Calculated properties

* clean TiN(100), reaction [C5H7O2]* + Mo(C6H6)2 → [C5H7O2]Mo(C6H6)* + C6H6 at a full inhibitor layer of acetylacetone (enol) (bound by Hacac → C5H7O2* + ½ H2; 3.4 per nm²), less one molecule per cell,, 1.78 nm² supercell: r2SCAN+rVV10 (remark: not checked against measurements; a structure isn't fully relaxed; the top may be a constrained point on the way into the layer) E_TS − E(separated reactants) 0.83 eV
* bare (0001) face of ruthenium, reaction [C2H4S2]H* + Hf(NMe2)4 → [C2H4S2]Hf(NMe2)3* + HNMe2 (Hf(NMe2)4 = tetrakis(dimethylamido)hafnium) at a full inhibitor layer of 1,2-ethanedithiol (bound by ethanedithiol → C2H5S2* + ½ H2; 3.2 per nm²), less one molecule per cell,, 1.57 nm² supercell: optB88-vdW//r2SCAN+rVV10 (remark: not checked against measurements) E_TS − E(separated reactants) -0.94 eV, activation energy from the adsorbed state 0.34 eV, reaction energy from the separated reactants to the adsorbed products -2.15 eV, energy of the separated products relative to the separated reactants -1.53 eV
* methylated amorphous SiO2 (a model of SiOCH), with 2.8 Si-CH3 and 1.4 OH per nm², reaction O-[C3H9Si]* + Ir(MeCp)(chd) → O-Ir(chd)* + [C3H9Si]MeCp (Ir(MeCp)(chd) = (1,3-cyclohexadiene)(methylcyclopentadienyl)iridium) at a full inhibitor layer of (dimethylamino)trimethylsilane (bound by SiMe3(NMe2) + H* → SiC3H9* + C2H7N; 0.7 per nm²), 1.45 nm² cell: HSE06-D3(BJ)//r2SCAN+rVV10 (remark: not checked against measurements; a higher saddle may lie on the way; one patch of a glass that a learned potential made; the slab may have a lower form) E_TS − E(separated reactants) 2.88 eV, activation energy from the adsorbed state 3.67 eV
* hydroxylated monoclinic HfO2(-111) surface with 2.3 terminal and 2.3 bridging OH groups per nm², reaction O-H* + Hf(NMe2)4 → O-Hf(NMe2)3* + HNMe2 (Hf(NMe2)4 = tetrakis(dimethylamido)hafnium) at a full inhibitor layer of (dimethylamino)trimethylsilane (bound by SiMe3(NMe2) + H* → SiC3H9* + C2H7N; 3.1 per nm²), 1.31 nm² supercell: r2SCAN+rVV10 (remark: not checked against measurements; from a constrained structure, not a true saddle) E_TS − E(separated reactants) 3.72 eV, activation energy from the adsorbed state 4.38 eV, inhibitor-induced shift in transition-state energy (inhibited minus uninhibited surface, each at its best site) 6.57 eV
* bare (110) face of tungsten, reaction [C4H9S]* + MoOF4 → F* + [C4H9S]MoOF3* at a full inhibitor layer of butanethiol (bound by BuSH → C4H9S* + ½ H2; 6.1 per nm²), 1.48 nm² supercell: rev-vdW-DF2//r2SCAN+rVV10 (remark: not checked against measurements; from a constrained structure, not a true saddle; the top may be a constrained point on the way into the layer) E_TS − E(separated reactants) 1.22 eV
* bare (100) face of copper, reaction Ru(EtCp)2 → C14H17Ru* + H* (by C-H scission; Ru(EtCp)2 = bis(ethylcyclopentadienyl)ruthenium), 1.01 nm² supercell: optB88-vdW//r2SCAN+rVV10 (remark: r2SCAN+rVV10 missed its lab check on barriers) E_TS − E(separated reactants) 0.13 eV
* bare NiAl(110), reaction [C4H9S]* + MoCl5 → Cl* + [C4H9S]MoCl4 at a full inhibitor layer of butanethiol (bound by BuSH → C4H9S* + ½ H2; 6.5 per nm²), less one molecule per cell,, 0.92 nm² cell: rev-vdW-DF2//r2SCAN+rVV10 (remark: not checked against measurements; a lower path may exist; from a constrained structure, not a true saddle; the reference layer relaxed to a lower form; the top may be a constrained point on the way into the layer) E_TS − E(separated reactants) 0.21 eV
* a-Al2O3 slab with 7.2 surface OH per nm², reaction [C6H5O3P]H* + MoCl5 → [C6H5O3P]MoCl4* + HCl at a full inhibitor layer of phenylphosphonic acid (bound by PhPO3H2 + OH* → PC6H6O3* + H2O; 3.6 per nm²), 1.11 nm² supercell: HSE06-D3(BJ)//r2SCAN+rVV10 (remark: not checked against measurements; one patch of a glass that a learned potential made; the slab has a lower form) E_TS − E(separated reactants) 1.08 eV, activation energy from the adsorbed state 2.19 eV